When the (107) surface of In3Ga3As2P4 (space group I-42d) is calculated with r²SCAN, the surface energy γ is 0.80 J m-2.
When Nd4Zn12PbSnGe4 (space group Pmm2) is calculated with r²SCAN, the fraction of the positive contribution to thermal expansion canceled by modes with negative Grüneisen parameters at 300 K (r2SCAN) is 0.00 %, the fully quasi-harmonic mean linear thermal expansivity at T = 300 K computed with r2SCAN is 21.4 ppm/°C and the product of the modulus of elasticity E and the squared mean coefficient of linear thermal expansion at 300 K from r²SCAN is 33.3 J/(m³ K²).
We ran r²SCAN on the (1 0 2̄) SnSb₄As₃ surface (space group Pm, No. 6) and found that its surface energy γ is 0.34 J m-2.
We ran HSE on SiPOF₅ (space group P2₁/m, No. 11) and found that its calculated band gap Eg is 7.51 eV.
We ran r2SCAN+U on CsMnGaF7 (space group C2) (remark: the magnetic order is undecided) and found that its net magnetic moment μ is 0.40 Bohr magnetons per atom.
When Mg4PtCu (space group I422) is calculated with r²SCAN, the cell volume per atom is 18.1 Å³/atom.
When Ti₂CdN (space group P6₃/mmc, No. 194) is calculated with r²SCAN, the calculated band gap Eg is 0.00 eV.
When Ti₄NbC₃N₂ (space group C2/m, No. 12) is calculated with r²SCAN, the formation energy is -1.31 eV atom⁻¹.